Simulation summary

r2SCAN meta-GGA predicts that an O atom (bonded to 3 In and 1 Ga; 3.28 Å from the defect) at an O vacancy holding one H (charge -1; as H on metal; the missing O was bonded to 2 In, 1 Ga and 1 Zn; nearest metals In at 1.7 Å, Ga at 1.8 Å, Zn at 2.3 Å, In at 2.5 Å and Zn at 3.8 Å) in amorphous 4:1:1 indium-gallium-zinc oxide (remark: such values missed their lab check; a learned potential made the glass; metals trap two of the electrons, and in HSE06 such forms are almost never as stable as charge +1) has a quadrupole coupling C_Q of ¹⁷O of 2.69 MHz and a field-gradient asymmetry η of 0.27. HSE06 on r²SCAN geometries (VASP) gives O_Si at a triple Shockley stacking fault (3SSF) of type (5,3) on (0001) in hexagonal silicon carbide [P6_3mc, no. 186] (4H polytype, Zhdanov stacking sequence running towards the silicon face, in the 0 charge state) (remark: not checked against measurements) a segregation energy (on the site nearest the fault plane, negative if bound, from the bulk's hexagonal site) of 0.000 eV and a segregation energy (on the lowest site near the fault, negative if bound, from the bulk's hexagonal site) of -0.007 eV. binary-encounter-Bethe (BEB) theory on G0W0 levels//ωB97X-D3(BJ) predicts that gaseous GeFCl2 (name: dichlorofluorogermyl radical) (remark: this method missed its lab check) has a peak total electron-impact ionization cross section of 10.5 Å². HSE06 hybrid DFT gives wurtzite GaN with Sr on 8.33% of the cation sites and Sn on 8.33% of the cation sites (stress-free, one quasi-random Ga40Sr4Sn4N48 cell) (remark: this method missed its lab check) a calculated band gap (counting any defect levels) of 2.13 eV. DD-PBE0 on HSE06 geometries gives an O-site vacancy next to La replacing Hf (V_{O}–La_{Hf}) in o-hafnium dioxide [Pca2_1, no. 29] (charge 0, spin 1/2, on the O site with 3 Hf at a mean 2.10 Å, about C1 symmetry, nucleus: Hf with 7 O at 2.02 to 2.26 Å, 3.5 Å from the atom with the most spin) (remark: hardly checked against measurements for such a metal; the electron may be partly the host's own; the orbital term is left out, and may be large; the isotropic part lacks core polarization) an isotropic ¹⁷⁷Hf hyperfine coupling a of 22.5 MHz and an axial ¹⁷⁷Hf hyperfine coupling b (A∥ = a + 2b) of 0.75 MHz. r2SCAN meta-GGA gives an extra C atom in amorphous Ti35Si22N43 (in one cell, at the most stable site, with nearby atoms Si 1.88, Ti 2.04, Ti 2.05, Ti 2.22, Ti 2.22 Å away) (remark: a most stable site has a host atom moved to another place, and a lower one may have been missed; a learned potential made the glass) a vibrational frequency of C in the fixed host (lowest of three modes) of 327 cm⁻¹, a vibrational frequency of C in the fixed host (middle of three modes) of 528 cm⁻¹ and a vibrational frequency of C in the fixed host (highest of three modes) of 712 cm⁻¹. r²SCAN-D4//ωB97X-D3(BJ) predicts that the gas-phase silylation Cu(iPr-amd) + Si2Cl6 → Cu(SiCl3) + SiCl3N(C(CH3)(NCH(CH3)2))(CH(CH3)2) (iPr-amd: N,N'-diisopropylacetamidinate) (remark: not checked against measurements; the saddle lies below the separated products) has an activation enthalpy at 298 K (from separated reactants, singlet path) of -125.4 kJ/mol. DD-r²SCAN + one-dimensional multiphonon theory with HSE06 coupling predicts that La replacing Zr (La_{Zr}) in ordered Hf0.5Zr0.5O2 [Pc, no. 7] (M_tot = 2 μ_B at q = +1, M_tot = 1 μ_B at q = 0) (remark: the same atoms are lower as another defect; the host also self-traps holes; from an extrapolated curve; near or past the s-wave limit, so it only shows fast capture; such values missed their lab check badly, and real capture can be far faster) has a direct multiphonon capture cross-section at 300 K (hole capture at charge 0) of 2.3e-14 cm². rev-vdW-DF2//r²SCAN+rVV10 predicts that the reaction C2H5* + H* → C2H6(g) (recombinative desorption) at two top atoms that face each other across a trough (Ga-C2H5 and P-H) on otherwise uncovered GaP(110) (simulation cell of area 1.25 nm²) (remark: r2SCAN+rVV10 missed its lab check on barriers) has an activation barrier of 1.15 eV and a reverse barrier (from the adsorbed products) of 1.67 eV. PBE0-D3(BJ)//ωB97X-D3(BJ) gives the gas-phase ligand exchange Hf(N(CH3)2)3Cp + SiH2Cl2 → Hf(N(CH3)2)2CpCl + SiH2ClN(CH3)2 (remark: not checked against measurements) a reaction enthalpy at 298 K of -94.8 kJ/mol. r2SCAN meta-GGA predicts that an O atom (bonded to 2 In and 2 Zn; 3.91 Å from the defect) at interstitial H (charge -1; as a hydroxyl; nearest metals Zn at 2.2 Å, In at 2.4 Å, In at 2.6 Å, Zn at 2.7 Å and Zn at 2.8 Å) in amorphous In-Ga-Zn oxide (In:Ga:Zn = 2:1:3) (remark: such values missed their lab check; a learned potential made the glass; it may ionize in a larger cell; metals trap two of the electrons, and in HSE06 such forms are almost never as stable as charge +1) has a quadrupole coupling C_Q of ¹⁷O of 2.68 MHz and a field-gradient asymmetry η of 0.19. r2SCAN meta-GGA predicts that an In atom (bonded to 6 O; 3.63 Å from the defect) at an O vacancy (charge +2; the missing O was bonded to 1 In and 2 Zn; nearest metals In at 2.2 Å, Zn at 2.7 Å, Zn at 2.8 Å, Zn at 2.8 Å and Zn at 3.0 Å) in amorphous In-Ga-Zn oxide (In:Ga:Zn = 5:1:6) (remark: such values missed their lab check, which had only other elements; a learned potential made the glass; includes a lasting rearrangement of the glass) has a quadrupole coupling C_Q of ¹¹⁵In of 125 MHz and a field-gradient asymmetry η of 0.87. rev-vdW-DF2 gives an ordered monolayer of the phosphonic acid C10H6F17O3P (R-PO(OH)2 → RPO3H* + ½ H2, R = 1H,1H,2H,2H-perfluorodecyl) on bare Ir(111) (2.24 molecules per nm², 1 per cell) a number of gauche bonds in the tails of 0 per cell, a mean number of bonds to the surface of 2 per molecule and a mean bond length from the molecule's O to the surface's Ir of 2.12 Å. transition-state theory on HSE06-D3(BJ)//r²SCAN+rVV10 gives the etch step (*O)2Si(OH)2 + H2O(g) + H2O(g) → (*O)Si(OH)3 + *OH + H2O(g) (H2O breaking the Si-O back bond, with a second H2O as the proton's relay; once the site has reacted with 1 H2O) on amorphous SiO2 with 1.4 free OH per nm² (at the Si that starts bonded to O at 1.61, O at 1.63, O at 1.63 and O at 1.64 Å, whose 1.61 Å bond breaks, 1.45 nm² cell) (remark: r2SCAN+rVV10 missed its lab check on barriers; a higher saddle may lie on the way; one patch of a glass that a learned potential made; one site of one small amorphous model; the barrier may be largely the molecule's release from another site; the saddle may be that of another motion; the surface is metastable, as it has a lower form) a log10 of the rate constant of crossing the barrier in s⁻¹ (from the adsorbed state, 25 °C) of -29.6, a log10 of the rate constant of crossing the barrier in s⁻¹ (from the adsorbed state, 250 °C) of -11.1 and a log10 of the rate constant of crossing the barrier in s⁻¹ (from the adsorbed state, 600 °C) of -1.3. r²SCAN on r²SCAN+rVV10 geometries predicts that a surface Ni atom (bonded to 4 Si, and to Zr of the adsorbate; 0.1 Å below the adsorbate-free surface's top heavy atom) beside intact adsorbed Zr(NMe2)4 on bare, unpassivated NiSi(010) (space group No. 62, Pnma setting, b shortest) (coverage = 0.44/nm2) (remark: the thin slab distorts; the surface is metastable, as it has a lower form; partly dissociated, with a bond stretched by over 18%) has a Bader charge of Ni (ground state) of -0.70 e and a Bader charge of Ni (with the core hole, counting its charge) of -0.28 e. DFT (PBEsol) predicts that vanadium atoms randomly occupying rhodium lattice sites in cubic metallic rhodium [Fm-3m, no. 225] (N_defects/N_sites = 2.9/100) has a shortest distance from V to the nearest V of 2.81 Å, a shortest distance from V to the nearest Rh of 2.56 Å and a shortest distance from Rh to the nearest Rh of 2.59 Å. TASK gives Pt on Si's site near the interface of SiO2 on Si(001) (3.6 Å into the Si from interface 1) (remark: one site in one model; shallow levels aren't counted) a stable charge with the Fermi level at the VBM of Si of 0.00 e and a stable charge with the Fermi level at the CBM of Si of -1 e. DFT (PBEsol) gives the band of the rock of CH3 bonded to N (mixed with the N-C stretch of CH2 bonded to C and N; N-C stretch of CH3 bonded to N; the 2nd highest in wavenumber of 3 such; 6 modes per cell) at the reacting site after the step Hf(NEtMe)4 → Hf(NEtMe)3* + NEtMe* on pristine β-Si3N4(0001) (simulation cell of 1.5 nm²) (remark: such values missed their lab check in r2SCAN+rVV10; the product may have lower forms) a harmonic wavenumber (intensity-weighted mean) of 1121 cm-1. rev-vdW-DF2 gives Ta(CH3)3(NH3)Cl2* decomposition to Ta(CH3)3Cl2* and NH3* over the N-terminated (10-11) facet of epsilon-TaN (remark: this method missed its lab check) an activation barrier from the adsorbed reactant of 0.58 eV. optB88-vdW//rev-vdW-DF2 predicts that the reaction NH3* → NH2* + H* on Al-terminated D023-ZrAl3(110) (remark: the same calculation in rev-vdW-DF2 missed its lab check) has an activation barrier from the adsorbed reactant of 1.00 eV and an energy of the transition state relative to the gas-phase reactant of 0.08 eV. r²SCAN ΔSCF on HSE06 geometries predicts that an O atom (bonded to 2 Si at 1.61 to 1.64 Å with an angle of 141°; 4.1 Å from the defect's centre; 0.8 Å into the amorphous SiO2 from the Si0.75Ge0.25/SiO2 interface at the channel's lower face) at a Si dangling bond (backed by two Ge and one Si) with added Cl (charge 0; 0.1 Å into the Si0.75Ge0.25 from the Si0.75Ge0.25/SiO2 interface at the channel's lower face) in a stack of HfO2/SiO2 on (001) Si0.75Ge0.25 coherently strained to silicon (remark: atoms' shifts narrowly missed their lab check; one small model of the interface; the alloy is an ordered stand-in) has a core-level O 1s binding-energy shift (relative to the mean line inside the amorphous SiO2 on the channel's upper face without the defect) of -0.65 eV. G0W0@ωB97X-D3(BJ)//ωB97X-D3(BJ) predicts that gaseous Zr(NHMe)(OMe)3 (name: trimethoxo(methylamido)zirconium) (remark: not checked against measurements) has a binding energy of occupied level 19 (counted from the highest, with levels of like energy grouped) of 36.8 eV. r²SCAN+rVV10 predicts that a neutral Se atom on As's site in clean GaAs(110) (1.35 nm² cell) (remark: this method missed its lab check; may include the trapping of the dopant's carrier) has a segregation energy from the sixth atomic layer to the top atomic layer (negative if favourable) of -0.94 eV, a segregation energy from the sixth atomic layer to the second atomic layer (negative if favourable) of -0.41 eV, a segregation energy from the sixth atomic layer to the third atomic layer (negative if favourable) of -0.29 eV and a segregation energy from the sixth atomic layer to the fourth atomic layer (negative if favourable) of -0.22 eV. rev-vdW-DF2 gives Al(CH3)3 adsorbed on Al-terminated Al3Ti(110) precovered with 15.0 F per nm² (A = 1.4 nm²) (remark: the surface itself rearranges; the layer has a lower arrangement that the search missed; may include a further rebuilding of the surface) a net Bader charge on the adsorbate of 0.07 e, a work function change on adsorption of 0.89 eV and a highest harmonic wavenumber of the adsorbate of 2992 cm-1. r²SCAN+rVV10 predicts that the reaction O-H* + MgCp2 → O-Mg(C5H5)* + CpH (first ligand exchange) on α-Al2O3(0001) hydroxylated to 5.1 terminal OH/nm² and 5.1 bridging OH/nm² (simulation cell of area 1.37 nm²) (remark: not checked against measurements) has a reaction energy (from the separated reactants to the separated products, at the best site found) of -1.85 eV. RPBE//r²SCAN+rVV10 predicts that the ligand transfer F* + GaCl3 → Cl* + GaFCl2, which hands Cl to a top Zr atom (originally bonded to 6 F) on β-ZrF4(-111) (1.80 nm² cell) (remark: r2SCAN+rVV10 missed its lab check on barriers; a higher saddle may lie on the way; a lower path may exist; the barrier may be largely the molecule's release from another site) has an activation barrier (from the adsorbed state) of 0.46 eV, a transition-state energy (relative to the separated reactants) of 0.87 eV, a reverse barrier (from the adsorbed products) of 0.23 eV and an overall barrier (largest rise from any state to a later one, desorption included) of 0.87 eV. r²SCAN ΔSCF on HSE06 geometries gives a Zn atom (bonded to 3 O at 1.97 to 2.19 Å and 1 Ga at 2.39 Å; 1.9 Å from the defect's centre; 0.2 Å into the amorphous InGa3Zn2O8 from the interface) at an O vacancy (charge 0; 0.2 Å into the amorphous InGa3Zn2O8 from the interface) in a stack of amorphous Al2O3 film on amorphous InGa3Zn2O8 (remark: atoms' shifts narrowly missed their lab check; one small model of the interface) a core-level Zn 2p binding-energy shift (relative to the same atom without the defect) of -0.14 eV. r2SCAN meta-GGA gives an O atom (bonded to 4 In; 3.19 Å from the defect) at an O vacancy (charge 0; the missing O was bonded to 4 In; nearest metals In at 1.4 Å, In at 2.1 Å, In at 2.2 Å, In at 2.5 Å and In at 3.8 Å) in amorphous In-Ga-Zn oxide (In:Ga:Zn = 10:1:1) (remark: not checked against measurements; a learned potential made the glass; it may ionize in a larger cell; with the core hole its sign may differ) an initial-state O 1s binding-energy shift (relative to its element's mean in the defect-free film) of 0.03 eV and an initial-state O 1s binding-energy shift (relative to the same atom without the defect) of -0.01 eV. PBE0-D3(BJ)//ωB97X-D3(BJ) predicts that Rh(Me-amd)(CO) + H2S → RhH(Me-amd)(SH)(CO) (oxidative addition, gas phase) (Me-amd: N,N'-dimethylacetamidinate) (remark: the same calculation in ωB97M-V missed its lab check on activation energies) has a transition-state enthalpy at 298 K (relative to the separated reactants, singlet path, step 2 of 2) of -115.7 kJ/mol. DFT (PBEsol) predicts that antipolar o-Hf0.5Zr0.5O2 (Pbca) with 6.25% of cation sites occupied by Y and 6.25% by Ta (lattice-matched to the polar phase's (001) plane under +2% biaxial strain, own minimum-energy orientation, cation disorder from a single Hf14Zr14Y2Ta2O64 SQS) (remark: not checked against measurements) has an energy relative to the polar Pca21 film of -18.6 meV per formula unit. LAK on r²SCAN geometries gives an O atom (bonded to 2 In and 1 Ga; 3.35 Å from the defect) at an O vacancy holding one H (charge -1; as H on metal; the missing O was bonded to 3 Ga; nearest metals Ga at 1.6 Å, Ga at 1.7 Å, Ga at 2.1 Å, Ga at 3.4 Å and Ga at 3.5 Å) in amorphous 1:4:1 indium-gallium-zinc oxide (remark: such values missed their lab check; a learned potential made the glass; metals trap two of the electrons, and in HSE06 such forms are almost never as stable as charge +1) a quadrupole coupling C_Q of ¹⁷O of 4.25 MHz. HSE06 hybrid DFT gives N on O's site near the interface of amorphous SiO2 on amorphous InGaZnO4 (6.5 Å into the amorphous InGaZnO4 from interface 1, at a site bonded to 1 Ga + 1 In + 1 Zn) (remark: one site in one model) a net spin moment (charge state +3) of 0.00 μB, a length of the N atom's shortest bond, to O (charge state +3) of 1.399 Å and an intrinsic atomic orbital (IAO) charge of the N atom (charge state +3) of -0.23 e.